First-principles data

Compound  Symmetry  Theory  Longitudinal speed of sound in a polycrystal [km/s]  Transverse speed of sound in a polycrystal [km/s]  Elastic Debye temperature [K]
NiFeCo6  Cmmm  r2SCAN  5.965  3.037  456.8
trimanganese silicide (Mn3Si)  Pm-3n  PET-OMat-S (machine-learned potential)  7.040  4.090  607.8